Simulation summary

When the (010) surface plane of LiPoO2Br (space group P2_1/m, #11) (thickness t = 8.2 Å) is calculated with r2SCAN+rVV10, the IP is 6.6 eV. We ran MS-PBEl on La substituting for Ba (site 2 of 2) in 6H-BaFeO3 (space group P63/mmc) (1 in 6) (remark: doubtful: it includes the strain energy of another functional's geometry) and found that its substitution energy E_sub is -2.1 eV. When Hf2CSi (space group P6_3/mmc, #194) is calculated with HISS, the theoretical band-gap energy is 0.0 eV. When the point defect P_N in Ba2IrAgN (space group P4/mmm, #123) (substitution level 1/6) is calculated with LDA (remark: doubtful: it includes the strain energy of another functional's geometry), the substitution energy E_sub is 1.3 eV. When Al2AsSb (space group R-3m, #166) is calculated with PET-OMat-S (machine-learned potential), the shear modulus (VRH average) is 26.97 GPa, the polycrystalline Young's modulus (Hill) is 71.14 GPa, the Hill-averaged Poisson ratio is 0.319, the speed of sound (longitudinal, polycrystalline) is 4.542 km/s, the S-wave velocity of the polycrystalline material is 2.342 km/s and the Debye temperature (elastic) is 282.2 K. When CdZnSiGeAs4 (space group I-4, #82) is calculated with LDA, the average electron effective mass is 0.02 m0. We ran r2SCAN+SOC on a neutral Ti vacancy in Ti3In (space group Pm-3n) (32-atom cell) and found that its DOS within ~0.4 eV of EF is 1.290 states/eV per atom. We ran PBEsol on the (010) surface of Ti5CrN6 (space group C2/m) (8.9 Å film) (remark: not the ground state) and found that its magnetic moment is 0.1 μ_B/atom. We ran r2SCAN+rVV10 on the (100) surface plane of V4NiGa (space group Cmmm, #65) (thickness t = 3.9 Å) and found that its DOS within ~0.2 eV of EF is 1.239 states/eV per atom. We ran PBEsol on a neutral O vacancy in Ti6Ga2O (space group Fm-3m) (36-atom cell, from the pure elements) and found that its E_form is 5.9 eV. When Zn substituting for Al in Fe5Al (space group P4/mmm) (1 in 4) is calculated with PBEsol, the DOS within ~0.4 eV of EF is 1.149 states/eV per atom, the spin polarisation near the Fermi level is 10.41 %, the total magnetic moment per cell is 38.03 μB and the largest atomic spin magnetic moment is 2.207 μB. When a neutral Zn vacancy (site 1 of 6) in ZnO (space group P3m1) (36-atom cell, O-rich) is calculated with MACE-MPA-0 (machine-learned potential), the E_form is 1.4 eV. When the (11-20) surface plane of Sc2MnRh3 (space group P-3m1, #164) (thickness t = 8.8 Å) is calculated with AM05, the magnetic moment is 0.7 μ_B/atom. When the point defect W_Hf (site 3 of 3) in Hf3NbMo2N6 (space group R3, #146) (substitution level 1/12) is calculated with PBEsol (remark: doubtful), the substitution energy E_sub is 2.2 eV. When S substituting for C (site 2 of 5) in 15R-SiC (space group R3m) (1 in 35) is calculated with r2SCAN+D4, the substitution energy E_sub is 4.1 eV. When a two-dimensional structure of SbS2 (space group C2/m, #12) (4-layer) is calculated with HSE06+D3, the mean nearest-neighbour (NN) spacing is 2.297 Å, the geometric thickness (center to center of the outermost atoms) is 18.02 Å and the average layer spacing d_avg is 5.197 Å. We ran OFR2 on tistarite (titanium(III) oxide) and found that its DOS within ~0.4 eV of EF is 0.566 states/eV per atom. We ran PBEsol+SOC on a (0001) film of TiCo3 (about 8 Å thick, with Pt for the outermost Ti) (remark: doubtful) and found that its DOS within ~0.2 eV of EF is 1.110 states/eV per atom, its largest atomic spin magnetic moment is 1.493 μB and its largest orbital moment magnitude on any atom is 0.086 μB. When the (001) surface plane of nickel germanide (space group P4/nmm, #129) (thickness t = 9.6 Å) is calculated with r2SCAN+rVV10, the theoretical band-gap energy is 0.0 eV. When the point defect Mn_Cu in CoAg2Cu (space group Pmm2, #25) (25% Mn-doped) is calculated with r²SCAN (remark: doubtful: the cells may be in different spin or electronic states, so their differences needn't come from the stated change), the DOS within ~0.4 eV of EF is 0.449 states/eV per atom, the spin polarisation near the Fermi level is -34.48 % and the total magnetic moment per cell is 11.6 μB. We ran vdW-DF2 on the (110) surface plane of TiTaNbRu3 (space group P4mm, #99) (thickness t = 8.6 Å) and found that its workfunction is 4.4 eV. We ran HISS on a two-dimensional structure of HfSTe (remark: doubtful) and found that its EA is 5.0 eV. We ran BLYP on the (100) surface of Hf2Ga2Al (space group Fdd2) (7.0 Å film) and found that its theoretical band-gap energy is 0.0 eV. When the point defect Lu_Nb in niobium tetratelluride (space group C2/c, #15) (substitution level 1/6) is calculated with vdW-DF2, the substitution energy E_sub is -1.8 eV.